When PdSb2O6 (P42/mnm) is calculated with r²SCAN, the formation energy is -1.23 eV/atom.
When HgZnS2 (#115) is calculated with r²SCAN, the formation energy is -0.58 eV/atom.
When Sr2YCu2GaO7 (Ima2) is calculated with r²SCAN, the formation energy is -2.37 eV/atom.
We ran r²SCAN on M-neodymium orthotantalate and found that its formation energy is -3.50 eV/atom.